DFT results

Measurements on Ni2GeO4 (Fd-3m) find an ordered moment of 2.2 μB (cubic, for Ni, 4.2 K). At the r²SCAN+rVV10 level, spinel Ni₂GeO₄ shows a largest on-site spin moment of 1.679 μ_B.
According to HISS, the (001) facet of CrAsTe in #198 (d_slab = 9.4 Å) has a largest on-site spin moment of 3.370 μ_B.
At the r2SCAN meta-GGA level, the (100) facet of TiMoVO₆ in #102 (d_slab = 7.0 Å) shows a largest on-site spin moment of 1.552 μ_B.
According to HSE06 hybrid DFT, the (100) facet of NdZnAsO in #129 (d_slab = 4.0 Å) (remark: doubtful: the run may have ended in a false, metastable or unconverged electronic or spin state) has a largest on-site spin moment of 2.845 μ_B.